First-principles data

Compound  Symmetry  Theory  Result  experimental value
Fe2Pb3F12  P-1  HSE06  theoretical minimum direct energy gap 4.43 eV; theoretical band gap with SOC 4.37 eV  -
Au7Ag2  P-31m  r²SCAN  shear modulus 22.9 GPa; Young's modulus of elasticity 65.3 GPa; ν 0.42; crystallographic density Dx 16.9 g/cc; inverse volume compressibility 143 GPa; universal anisotropy index A^U 1.1  -
GdCl3·6H2O  P2/c  r2SCAN+rVV10  shear modulus 11.0 GPa; Young's modulus of elasticity 29.0 GPa; ν 0.32; crystallographic density Dx 2.58 g/cc; inverse volume compressibility 26.5 GPa; universal anisotropy index A^U 0.58  density = 2.424 g/cm³ (273 K)
SnV(PO4)2  P21/m  r2SCAN+U shifted to the HSE06 gap  theoretical absorption onset energy minus bandgap 0.25 eV; direct optical absorption onset E_onset at 10 μm⁻¹ 6.32 eV; direct absorption coefficient at 589 nm 4.7 per μm; ideal solar cell efficiency for a 0.5 μm thick absorber with direct absorption only 23.3 %  -
Mn4Sc2Si3C3  C2/c  r²SCAN  mean Sc Bader volume 9.9 Å3; mean Mn Bader volume 9.6 Å3; mean Si Bader volume 16.9 Å3; mean C Bader volume 10.7 Å3  -
ZnCuRhBa  R3m  r²SCAN  CIELAB lightness L* 79; CIELAB a* (+ red, − green) -4; CIELAB b* 3; metric chroma C*ab 5  -
C8H12Ag2FeN4O2S2  P2_1/c  r2SCAN+rVV10  number of 2p electrons per oxygen atom in filled states 4.8; normalized first moment of the occupied O 2p projected density of states about the VBM -4.69 eV; number of 2p electrons per nitrogen atom in filled states 3.7; normalized first moment of the occupied N 2p projected density of states about the VBM -5.14 eV; number of 1s electrons per hydrogen atom in filled states 0.6; normalized first moment of the occupied H 1s projected density of states about the VBM -6.59 eV  -
Ba6Ge2O  P2_1/c  r²SCAN  number of 2p electrons per oxygen atom in filled states 5.3; normalized first moment of the occupied O 2p projected density of states about the VBM -4.00 eV  -
CsCoIO6  P312  HSE06  theoretical energy gap 3.11 eV  -
Sn2FeSc2  C2/m  r²SCAN  V/N 21.3 Å³/atom  -
ZnTi  P4/mmm  r²SCAN  net magnetization 0.00 μB per atom  -
LaRh6As4  P-6m2  r²SCAN  ρ × λ (worst axis) 22.5 ×10⁻¹⁶ Ω m²  -
Cs2LiPdF6  C2/m  HSE06  theoretical energy gap 2.56 eV  -
C14H12InN5O8  Aea2  r2SCAN+rVV10  number of 5s electrons per indium atom in filled states 0.6; normalized first moment of the occupied In 5s projected density of states about the VBM -5.64 eV; number of 5p electrons per indium atom in filled states 0.8; normalized first moment of the occupied In 5p projected density of states about the VBM -4.48 eV; number of 2p electrons per carbon atom in filled states 2.5; normalized first moment of the occupied C 2p projected density of states about the VBM -5.16 eV  -
Ba2BiInO6  Fm-3m  HSE06 with spin–orbit coupling  electron effective mass for density of states calculations 0.15 m_0; electron effective density of states (Nc) at 300 K 1.4e+18 cm^-3; hole effective mass 0.92 m_0; valence-band density-of-states effective mass 5.2 m_0; 300 K effective density of valence-band states NV 3e+20 cm^-3  -
MgLa3P2N6  P-3m1  r²SCAN  number of 2p electrons per nitrogen atom in filled states 4.2; barycentre of the filled part of the N 2p band referenced to the Fermi energy -3.16 eV  -
GaCu2La  P6_3/mmc  r²SCAN  ρ × λ (worst axis) 17.0 ×10⁻¹⁶ Ω m²; transport spin polarization Pt 4 %  -
In2ScNaF6  R3m  r²SCAN  formation energy -3.01 eV atom⁻¹  -
NaGe2O2(AsO4)  C2/c  r2SCAN shifted to the HSE06 gap  n(0) 1.82; ion-clamped dielectric constant 3.33; refractive index n (λ = 589 nm) 1.86; static electronic birefringence 0.131; birefringence (λ = 589 nm) 0.145; V-number 35  -
PbV2(P2O7)2  P-1  r2SCAN+U  ratio of bulk modulus to shear modulus 1.85; longitudinal wave velocity 5.70 km s⁻¹; speed of sound (transverse waves) 3.20 km s⁻¹; mean sound velocity vm 3.56 km s⁻¹; ΘD 457 K; κph,min 1.3 W/(m K)  -
Ti2Zn2BaO7  Imm2  r2SCAN shifted to the HSE06 gap  refractive index na at 589 nm 2.18; nb(589 nm) 2.10; refractive index along the c axis at 589 nm 2.08  -
double perovskite CaSr2TeO6  -  r²SCAN  effective mass of electrons 0.55 m_0  -
IrSr2Si  R3m  r2SCAN+rVV10  V/N 31.0 Å³/atom  -
Pd2NbSe3  P2_1/m  r2SCAN+rVV10  R(450 nm) 40 %; R(550 nm) 41 %; R(633 nm) 38 %; R(650 nm) 38 %  -